A substitutional Pb impurity at the Mg site (PbMg) in periclase (MgO) (net spin 1 μB at charge +1 and 0 μB at charge 0) was studied in r2SCAN (remark: such energies were too low in their lab check), where its Eem for electron capture at q = +1 (vertical, if radiative) equals 2.17 eV, its vertical defect-to-conduction-band transition energy, initial charge 0 equals 4.42 eV, its vertical photoluminescence energy for hole capture at charge 0 equals 1.27 eV and its vertical optical ionization energy, hole to the valence band, initial charge state +1 equals 3.53 eV.

Within DD-r2SCAN, Pt at a substitutional site next to an interstitial F atom (Pt_Si–F_i) in diamond cubic Si (Fd-3m, cubic) (net spin 0 μB at charge +1 and 1 μB at charge 0, in a metastable form at charge +1) (remark: such values missed their lab check) is found to have an Eem for electron capture at q = +1 (vertical, if radiative) of 0.49 eV, a vertical defect-to-conduction-band transition energy, initial charge 0 of 0.71 eV, a vertical photoluminescence energy for hole capture at charge 0 of 0.44 eV and a vertical optical ionization energy, hole to the valence band, initial charge state +1 of 0.66 eV.

A substitutional B impurity at the Si site (BSi) in 3C-SiC (net spin 1 μB at charge 0 and 0 μB at charge -1) was studied in r2SCAN (remark: such energies were too low in their lab check), where its Eem for electron capture at q = 0 (vertical, if radiative) equals 0.59 eV and its vertical optical ionization energy, hole to the valence band, initial charge state 0 equals 1.13 eV.

N on O's site next to N on O's site in monoclinic HfO2 (P21/c) (on the O site with 3 Hf neighbours at a mean 2.08 Å and the O site with 3 Hf neighbours at a mean 2.08 Å, net spin 1 μB at charge +3 and 2 μB at charge +2, in a metastable form at charge +2) was studied in HISS (remark: it has rearranged away from the named sites; such values missed their lab check), where its Eem for electron capture at q = +3 (vertical, if radiative) equals 2.19 eV and its vertical defect-to-conduction-band transition energy, initial charge +2 equals 5.37 eV.